DFT results

InCuMg (space group F-43m) | DFT-LDA | V/N 19.0 Å³/atom
inverse perovskite InTi3N, +3% [001] uniaxial strain | r2SCAN meta-GGA | V/N 14.6 Å³/atom